DFT results

According to DD-r²SCANH, NaLa2TaS4O2 (P1) has a calculated bandgap of 2.89 eV.
According to HSE06 hybrid DFT, Ag1 Ba1 P1 Se3 (#11) (remark: doubtful) has a calculated bandgap of 0.22 eV.
At the HSE12 level, ordered Sn0.1Si0.5Ge0.4 (#44) shows a calculated bandgap of 1.08 eV.
According to HSE06 hybrid DFT, Co2NiAl (P4/mmm) (at 12 GPa) has a calculated bandgap of 0.00 eV.
At the HISS level, As2 Bi1 Sc3 (#164) shows a calculated bandgap of 0.00 eV.
According to HISS, Ag1 Au2 Cu5 (#65) has a calculated bandgap of 0.00 eV.
According to LAK, Ge2 Ni1 Y1 (#38) has a calculated bandgap of 0.00 eV.
According to r2SCAN meta-GGA, Au1 Ga2 La1 (#166) ((0001) plane strained biaxially by -1.5%) has a calculated bandgap of 0.00 eV.
According to HSE06 hybrid DFT, Mg1 Pb1 V1 (#129) (under 4 GPa pressure) has a calculated bandgap of 0.00 eV.
At the optB86b-vdW level, WIr5 (Cmmm) shows a calculated bandgap of 0.00 eV.
At the DFT-LDA level, Bi3 O2 Sb1 Te4 (#8) shows a calculated bandgap of 0.54 eV.
According to r2SCAN meta-GGA, Hf2 In3 Mg1 (#123) has a calculated bandgap of 0.00 eV.